{"compound": "hydroxylated α-Al₂O₃(11̄02) surface with 4.1 terminal and 4.1 bridging OH groups per nm²", "system": "C atom (in C5H7O2; bonded to H and 2 C) of reacted acetylacetone (enol) (split into C5H7O2 (on Al) and H (on O)), θ = 0.82 nm⁻²", "method": "HSE06 ΔSCF on r2SCAN+rVV10 geometries", "remark": "other products may be lower", "core-level C 1s binding energy (from the vacuum level of the adsorbate-free surface, calibrated to one measured line) [eV]": 289.60}
{"compound": "pristine (0001) facet of β-phase Si₃N₄", "system": "C atom (bonded to O and 2 C, and to N of the surface; one of 2 alike) of intact adsorbed hexafluoroacetylacetone (enol), θ = 0.67 nm⁻²", "method": "PBEsol ΔSCF on r2SCAN+rVV10 geometries", "remark": "its lab check passed, but had no case like this; the surface is metastable, as it has a lower form; at best metastable, as a reacted form is lower", "core-level C 1s binding energy (from the vacuum level of the adsorbate-free surface, calibrated to one measured line) [eV]": 294.02}
{"compound": "OH-terminated amorphous SiO₂ (4.1 OH nm⁻²)", "system": "C atom (bonded to H, O and 2 C; one of 4 alike) of intact adsorbed Hf(OiPr)4, θ = 0.34 nm⁻²", "method": "PBEsol ΔSCF on r2SCAN+rVV10 geometries", "remark": "its lab check passed, but had no case like this; one small patch, and a learned potential made the glass; the surface is metastable, as it has a lower form; at best metastable, as a reacted form is lower", "core-level C 1s binding energy (from the vacuum level of the adsorbate-free surface, calibrated to one measured line) [eV]": 291.57}
{"compound": "monoclinic ZrO₂(1̄11) hydroxylated to 4.5 bridged OH groups/nm²", "system": "C atom (bonded to 2 F and C, and to O of the surface) of intact adsorbed hexafluorobutadiene, θ = 0.75 nm⁻²", "method": "r2SCAN ΔSCF on r2SCAN+rVV10 geometries", "remark": "its lab check passed, but had no case like this", "core-level C 1s binding energy (from the vacuum level of the adsorbate-free surface, calibrated to one measured line) [eV]": 295.54}